Au2Ni4Sn7, (001) slab, thickness ≈ 8 Å, indices referred to the ordered cell, Si substituted for the outermost Sn
functional: OFR2
N(E) within ~0.2 eV of EF: 0.573 states/eV per atom